DFT results

We ran revPBE on ZrHfO4 in P-4m2 and found that its cell volume per atom is 11.6 Å³ per atom.

We ran PBE0@PBE on LaYAl2O6 in R32 ((0001) plane strained biaxially by +1.2%) and found that its calculated minimum direct band gap is 7.479 eV.

When Ge3Hf3N8 in P-6 is calculated with DFT (PBE), the lowest zone-center optical phonon frequency (negative if imaginary) is 67.41 cm-1, the mean high-frequency relative permittivity is 5.858 and the directionally averaged long-wavelength refractive index is 2.420.

We ran vdW-DF-cx on In2NSb in P-4m2 and found that its average electron speed at the Fermi level is 5.069 10⁵ m/s.